DFT results

## alpha-aluminum oxide, substitutional iron impurity at the aluminum site, charge +2, spin 3/2, about C3 symmetry, nucleus: O with 1 Fe at 1.80 Å and 3 Al at 1.93 to 2.13 Å, 1.8 Å from the atom with the most spin, mean of 3 alike
r2SCAN on HSE06 geometries results
remark: in a test radical the isotropic part was over 25% off the all-electron value
isotropic part of the ¹⁷O hyperfine tensor: -8.23 MHz
anisotropic ¹⁷O hyperfine coupling constant b (A∥ = a + 2b): 5.94 MHz

## t-phase (P42/nmc) Hf₀.₅Zr₀.₅O₂ with Al and Si dopants on 6.25% and 3.12% of the cation sites and compensating vacancies on 1.56% of the O sublattice, no applied stress, one SQS realization with cell contents Zr₁₅Hf₁₄Al₂SiO₆₃
r²SCAN results
remark: the same calculation in r2SCAN+rVV10 missed its lab check; the polar phase is strongly distorted; the tetragonal cell is distorted, and is tetragonal only on average
E − E_Pca2_1: -39.2 meV per formula unit

## an isolated pair of neutral Ar and Sc atoms, lowest electronic state found, head-on collision, by centre-of-mass energy
scalar-relativistic CCSD(T) results
remark: not checked against measurements
r_min at 1000 eV: 0.4713 angstrom
r_min at 3000 eV: 0.3069 angstrom

## BiF₃⁺ formation from gas-phase BiF₄ (e⁻ + BiF₄ → BiF₃⁺ + F + 2e⁻)
ωB97M-V//ωB97X-D3(BJ) results
remark: not checked against measurements
0 K thermochemical threshold energy: 13.42 eV

## the gas-phase dissociative ionization e⁻ + BiF → Bi⁺ + F + 2 e⁻
B2GP-PLYP-D3(BJ)//ωB97X-D3(BJ) results
remark: not checked against measurements; an atom's spin-orbit lowering may be too small
0 K thermochemical threshold energy: 11.15 eV

## (2×1)-reconstructed Ge(100) surface with each dimer atom capped by a single H, etch step (*Ge)2(*GeH)GeH + HF(g) + H2O(g) → (*Ge)2(*GeH)GeF + H2(g) + H2O(g) (HF replacing H, with H2O as the proton's relay), 1.28 nm² supercell
RPBE//r2SCAN+rVV10 results
remark: not checked against measurements
co-adsorption energy of the two reactant molecules (negative if bound): -0.02 eV
reaction energy from separated reactants to separated products: -0.32 eV
final-state energy relative to the separated reactants (products still adsorbed): -0.34 eV
E_des (both gaseous products together): 0.01 eV

## Y-doped polar orthorhombic Hf₀.₅Zr₀.₅O₂ (Pca2₁) with Y on 6.25% of cation sites and charge-compensating vacancies on 1.56% of O sites, epitaxially strained to the (111) plane of the polar phase at -3% biaxial strain, in its own lowest-energy orientation, single Hf₁₅Zr₁₅Y₂O₆₃ SQS
HSE06 on r2SCAN+rVV10 geometries results
remark: not checked against measurements
computed bandgap energy (counting any defect levels): 4.88 eV

## gaseous SiH3(CH2tBu), name: (neopentyl)silane
ωB97M-V//ωB97X-D3(BJ) results
energy of the optimised cation relative to the vertically ionised molecule: -0.92 eV

## O-deficient site (V_O) with 2 F added, close to the a-Al₂O₃/a-In₃GaZn₂O₈ interface, in the amorphous In₃GaZn₂O₈, 0.6 Å away from interface 2
HISS results
remark: one site in one model; a lower structure may be missing; not checked against measurements
total detachment energy of 2 F to free atoms, Fermi level at the valence band edge of amorphous In₃GaZn₂O₈: 4.22 eV
−ΔE for the capture of 2 free F atoms, EF at midgap of a-In₃GaZn₂O₈: 7.41 eV
binding energy of 2 F relative to free atoms (positive = bound), with the Fermi level at the conduction band minimum of amorphous In₃GaZn₂O₈: 10.60 eV

## Ba-doped SrTiO₃ perovskite (3 Ba replacing Sr per 4 f.u.), lowest arrangement found, (111) film at 0% biaxial strain, space group Pm, pseudocubic axes a ≤ b ≤ c
LDA results
remark: not checked against measurements; for one orientation of the dopants; the cell is polar, so this may be a frozen ferroelectric's response; omits the quantum motion that keeps real SrTiO3 non-polar; includes local shifts around the defects
polarization P from ionic displacements and formal charges: 15.5 μC/cm²

## electron-induced heterolytic cleavage CF₃CO → CF₂CO⁺ + F⁻ in the gas phase, parent molecule: trifluoroacetyl radical
PBE0-D3(BJ)//ωB97X-D3(BJ) results
remark: not checked against measurements
0 K thermochemical threshold energy: 9.84 eV

## an extra La atom in amorphous TiN, relaxed from the largest voids, mean over sites
RPBE on r2SCAN geometries results
remark: not checked against measurements; a learned potential made the glass; the glass settled further at some sites
solution energy referenced to bulk La: -0.18 eV

## SiH₂I(ads) → SiHI(ads) + H(ads) on Si-terminated tetragonal WSi₂(112)
RPBE//rev-vdW-DF2 results
remark: not checked against measurements
ΔE of reaction with adsorbates at infinite separation: -0.33 eV

## hexagonal gallium(III) nitride [No. 186], WZ, (11-22)[-1-123] shear loading, other σij = 0
r²SCAN results
d(Ga–N) of the most stretched bond at shear strain γ = 0%: 1.955 angstrom
d(Ga–N) of the most stretched bond at shear strain γ = 1.4%: 1.959 angstrom
d(Ga–N) of the most stretched bond at shear strain γ = 3.5%: 1.965 angstrom
d(Ga–N) of the most stretched bond at shear strain γ = 7%: 1.975 angstrom
d(Ga–N) of the most stretched bond at shear strain γ = 10.5%: 1.986 angstrom
d(Ga–N) of the most stretched bond at shear strain γ = 14%: 1.998 angstrom

## breakdown of Al(CH₃)₃ already adsorbed on Al/Ni-terminated NiAl(110) into Al(CH₃)₂* and CH₃*
optB88-vdW//rev-vdW-DF2 results
remark: the same calculation in rev-vdW-DF2 missed its lab check
activation energy from the adsorbed reactant: 0.21 eV
apparent activation energy relative to the gas-phase reactant: -0.73 eV

## the Σ3 (7 7 -11)/(-5 -5 13)[1-10] asymmetric tilt grain boundary in fcc Ir
r²SCAN results
nearest-neighbour Ir–Ir spacing (minimum): 2.60 angstrom

## 4H-SiC(0001) with single-bilayer steps and hydrogen passivation everywhere but the reaction site, reaction SiH2Cl2(g) → SiHCl2* + H* (dissociative adsorption; SiHCl2 goes to the C atom and H to the Si atom) at an atom of a step's edge and a top atom bonded to it (bare C and bare Si), surface cell area 2.62 nm²
ωB97M-V//r2SCAN+rVV10 results
remark: r2SCAN+rVV10 missed its lab check on barriers
activation energy from the adsorbed state: 0.42 eV
apparent activation energy (TS relative to the separated reactants): -0.35 eV
reverse activation energy: 2.47 eV
energetic span of the reaction path (largest rise from any state to a later one): 0.42 eV

## AlOF in amorphous form, ligand transfer F* + Sn(acac)2 → acac* + SnF(acac), which hands acac to a top Al atom (originally bonded to 4 F and 2 O), surface unit cell of 1.39 nm²
HSE06-D3(BJ)//r2SCAN+rVV10 results
remark: not checked against measurements; one site of one small amorphous model; the starting site has a lower form
ΔE_ads before reaction (negative if bound): -1.95 eV
E(adsorbed products) − E(separated reactants): 0.25 eV
net reaction energy including product desorption, relative to the separated reactants, for the lowest-energy surface form found: -1.02 eV

## diamond cubic Si [Fd-3m], Ge on Si's site next to interstitial Si, charge +1, spin 1/2, about Cs symmetry, nucleus: Si with 4 Si at 2.35 to 2.37 Å, 4.47 Å from the atom with the most spin
PBEsol on HSE06 geometries results
remark: this charge is never the stable one; the isotropic part lacks core polarization
isotropic part of the ²⁹Si hyperfine tensor: -59.1 MHz
²⁹Si anisotropic HFCC A_aniso (A∥ = A_iso + 2A_aniso): -1.61 MHz

## nickel disilicide, non-close-packed step running along [11-2] on the (111) surface, fluorite phase, monolayer step from vicinal (132), unreconstructed 7.6 Å terraces topped by an intact Si-Ni-Si triple layer, edge termination ranked second in stability by PBEsol at the middle of the chemical potential range, its most undercoordinated atom Si with 5 neighbors, 1 extra Si per repeat unit beyond bulk and terraces
r2SCAN+rVV10 on rescaled PBEsol geometries results
remark: this method missed its lab check
step energy per repeat unit at the midpoint of the pure-element chemical potential limits: 1319 meV
step line energy at the midpoint of the chemical potential range bounded by the pure elements: 200.3 meV/Å
nickel-rich step-edge formation energy per repeat (μ_Ni at its pure-element value): 1591 meV
silicon-rich step-edge formation energy per repeat (μ_Si at its pure-element value): 1048 meV

## amorphous HfO2 with 6.7 OH per nm², reaction SiMe3(NEt2) → SiMe3* + NEt2* (SiMe3(NEt2) = (diethylamino)trimethylsilane), 1.19 nm² cell
r2SCAN+rVV10 results
remark: this method missed its lab check on barriers; one patch of a glass that a learned potential made
activation barrier from the adsorbed state: 1.57 eV
apparent barrier (transition state vs. separated reactants): 0.46 eV

## parallel-stacked bilayer WSe₂ along the AbA BcB → AbA CaC sliding path, under a normal load of 2 GPa, stacking sequence read from the bottom, uppercase = anion
r2SCAN+rVV10 results
remark: this method missed its lab check
Frenkel–Kontorova soliton width for a shear wall: 3.29 nm

## orthorhombic zirconium disilicide [No. 63], (011) surface plane, outer planes as cut: Si/Si/Zr/Si2 at depths of 0.0/0.4/0.6/1.1 Å, axes: 3.7 × 14.8 × 3.7 Å
r2SCAN+rVV10//rev-vdW-DF2 results
remark: not checked against measurements; the surface reconstructs far from this termination
E_surf (at mid-range chemical potentials): 1.88 J m⁻²

## aqueous half-reaction [MoOCl(OH)3(H2O)]⁻ + e⁻ ⇌ [MoCl(OH)5]²⁻
ωB97M-V/C-PCM//B3LYP-D4 with no outer waters and a literature proton hydration energy results
remark: the same calculation in ωB97M-V/SMD missed its lab check
E°_red (vs. SHE): -1.15 V

## gas-phase reaction Cu(dmamp) → Cu + dmamp, dmamp: 1-dimethylamino-2-methyl-2-propoxo
a collision-limit estimate on ωB97M-V//PBE0-D3(BJ) results
remark: not checked against measurements
upper limit of log10 k∞ (k∞ in s⁻¹) at 200 °C: -16.1
upper limit of log10 k∞ (k∞ in s⁻¹) at 300 °C: -10.3
upper limit of log10 k∞ (k∞ in s⁻¹) at 400 °C: -6.2

## OSG network (SiCOH) of composition Si₂₂C₂₂O₃₃H₆₆ with as many CH3 groups as silicon atoms, one CO molecule, at the migration bottleneck of one glass model, centred 1.76 Å from the nearest atom before gas insertion, tightest contact 2.34 Å from guest O to host H
r2SCAN on r2SCAN+rVV10 geometries results
remark: not checked against measurements; the glass is a bond-switching model
energy barrier for permeation from the gas phase to the highest saddle point on the most favourable path through the glass: 0.37 eV
diffusion activation energy ED (maximum along the most favourable pathway through the glass, measured from the most stable site): 0.42 eV

## gas-phase reaction Ge(hmds)2 + NH3 → Ge(NH2)(hmds) + SiMe3(NHSiMe3), hmds: bis(trimethylsilyl)amido
transition-state theory on ωB97M(2)//PBE0-D3(BJ) results
remark: not checked against measurements; the barrier from the reactants' complex may be much higher
base-10 logarithm of the per-molecule reaction rate in s⁻¹ at 200 °C and p(co-reactant) = 100 Pa: -2.5
base-10 logarithm of the per-molecule reaction rate in s⁻¹ at 300 °C and p(co-reactant) = 100 Pa: -1.7
base-10 logarithm of the per-molecule reaction rate in s⁻¹ at 400 °C and p(co-reactant) = 100 Pa: -1.1

## gaseous SiHFI2⁺, doublet, cation of: fluorodiiodosilane
ωB97X-D3(BJ) results
Hirshfeld spin population on the F atom: 0.00
Hirshfeld Nα − Nβ for each I atom: 0.50

## Si-N bond breaking by acid hydrolysis (H₃O⁺, aqueous) in the Si(NH₂)₃-NHCH₃ cluster model of SiCN, 3 extra explicit H2O, [etchant] = 1 M, associative pathway
ωB97M-V/SMD//B3LYP-D4 results
remark: this method missed its lab check
free energy of the product complex with respect to the isolated reactants at 25 °C: -132.3 kJ/mol

## the gas-phase reaction Si(CH3)3(OCH3) + cyclo[OSiH2OSiH2OSiH2] → Si(CH3)3(OSiH2OSiH2OSiH2OCH3), second reactant: a molecular model of a siloxane ring of three Si; surface modeled: silica
r2SCAN-D4//ωB97X-D3(BJ) results
remark: not checked against measurements
298 K activation enthalpy for the singlet channel measured from the separated-reactant asymptote: 94.4 kJ/mol

## Pd at the Cu(111)/α-quartz SiO₂(0001) coincidence interface with O-terminated SiO₂, area per solute 0.66 nm², supercell with 4:1 surface cells, rotation angle 0°, in-plane strains in SiO₂ of 2.8% and 2.8%
RPBE results
remark: the same calculation in r2SCAN missed its lab check; an idealized interface, with no sites tried inside the SiO2; the fracture surfaces are metastable; the conductor would break within itself first; the bare oxygen-rich face may have a lower form
effect of solute on work of separation, per solute atom, Rice-Wang (positive = cohesion-enhancing, negative = embrittling), Cu-side fracture surface carrying the solute: -0.20 eV

## diamond (carbon), substitutional fluorine dopant, charge -1, spin 1, about C3v symmetry, nucleus: C with 3 C at 1.46 to 1.48 Å, with the most spin, mean of 3 alike
r2SCAN on HSE06 geometries results
remark: in a test radical the isotropic part was over 25% off the all-electron value
¹³C isotropic hyperfine parameter a_iso: 91.5 MHz
¹³C anisotropic hyperfine parameter b (A∥ = a + 2b): 30.9 MHz